Calculated properties

Formula & Symmetry & Theory & Result \\
\hline
NbMnRuRh & F$\bar{4}$3m & r2SCAN & niobium 4d occupation number per atom 4.1; DOS-weighted average of E − E$_F$ over occupied Nb 4d states -3.37 eV; manganese 3d occupation number per atom 5.5; DOS-weighted average of E − E$_F$ over occupied Mn 3d states -3.09 eV; ruthenium 4d occupation number per atom 7.4; DOS-weighted average of E − E$_F$ over occupied Ru 4d states -2.80 eV \\
Zr6SnBi & Amm2 & r2SCAN & bismuth 6s occupation number per atom 1.6; DOS-weighted average of E − E$_F$ over occupied Bi 6s states -11.90 eV; bismuth 6p occupation number per atom 3.5; DOS-weighted average of E − E$_F$ over occupied Bi 6p states -3.77 eV \\
Cu$_2$GaSe$_2$S & Cc & r2SCAN & copper 3d occupation number per atom 9.6; DOS-weighted average of E − E$_F$ over occupied Cu 3d states -2.19 eV; gallium 4s occupation number per atom 1.0; DOS-weighted average of E − E$_F$ over occupied Ga 4s states -7.74 eV; gallium 4p occupation number per atom 1.7; selenium 4p occupation number per atom 4.6 \\
Zr$_3$N$_2$ & R$\bar{3}$m & r2SCAN & zirconium 4d occupation number per atom 2.6; DOS-weighted average of E − E$_F$ over occupied Zr 4d states -2.68 eV; nitrogen 2p occupation number per atom 4.1; DOS-weighted average of E − E$_F$ over occupied N 2p states -5.04 eV \\
Cd[B(OH)4]2·2H2O & P2/c & r2SCAN+rVV10 & cadmium 4d occupation number per atom 10; mean energy of the filled cadmium 4d states measured from the valence band edge -5.42 eV; hydrogen 1s occupation number per atom 0.4; mean energy of the filled hydrogen 1s states measured from the valence band edge -6.13 eV; boron 2p occupation number per atom 1.1; mean energy of the filled boron 2p states measured from the valence band edge -5.22 eV \\
La$_3$Ir$_2$ & P$\bar{3}$m1 & r2SCAN & lanthanum 5d occupation number per atom 2.1; DOS-weighted average of E − E$_F$ over occupied La 5d states -2.46 eV; lanthanum 4f occupation number per atom 0.2; DOS-weighted average of E − E$_F$ over occupied La 4f states -2.33 eV; iridium 5d occupation number per atom 8.0; DOS-weighted average of E − E$_F$ over occupied Ir 5d states -2.59 eV \\
CH$_7$N$_7$O$_4$ & P$\bar{1}$ & r2SCAN+rVV10 & carbon 2p occupation number per atom 1.8; mean energy of the filled carbon 2p states measured from the valence band edge -6.09 eV; hydrogen 1s occupation number per atom 0.5; mean energy of the filled hydrogen 1s states measured from the valence band edge -7.31 eV; oxygen 2p occupation number per atom 4.4; mean energy of the filled oxygen 2p states measured from the valence band edge -3.43 eV \\
Ti5S4 & I4/m & r2SCAN & titanium 3d occupation number per atom 3.1; DOS-weighted average of E − E$_F$ over occupied Ti 3d states -2.02 eV; sulfur 3p occupation number per atom 4.6; DOS-weighted average of E − E$_F$ over occupied S 3p states -5.09 eV \\
RbZnPO4 & P21 & r2SCAN & rubidium 4p occupation number per atom 6.0; mean energy of the filled rubidium 4p states measured from the valence band edge -8.73 eV; zinc 3d occupation number per atom 9.9; mean energy of the filled zinc 3d states measured from the valence band edge -4.00 eV; phosphorus 3p occupation number per atom 1.1; mean energy of the filled phosphorus 3p states measured from the valence band edge -4.95 eV \\
Ni$_7$GaP$_2$ & I4/mmm & r2SCAN & phosphorus 3p occupation number per atom 3.9; DOS-weighted average of E − E$_F$ over occupied P 3p states -5.86 eV \\
C$_4$H$_{14}$Br$_2$N$_2$O & C2/c & r2SCAN+rVV10 & carbon 2p occupation number per atom 2.9; mean energy of the filled carbon 2p states measured from the valence band edge -5.55 eV; hydrogen 1s occupation number per atom 0.6; mean energy of the filled hydrogen 1s states measured from the valence band edge -6.00 eV; oxygen 2p occupation number per atom 5.0; mean energy of the filled oxygen 2p states measured from the valence band edge -3.66 eV \\
SrLaPd$_2$Sb$_2$ & P$\bar{3}$m1 & r2SCAN+rVV10 & antimony 5s occupation number per atom 1.6; DOS-weighted average of E − E$_F$ over occupied Sb 5s states -9.35 eV; antimony 5p occupation number per atom 4.0; DOS-weighted average of E − E$_F$ over occupied Sb 5p states -2.35 eV \\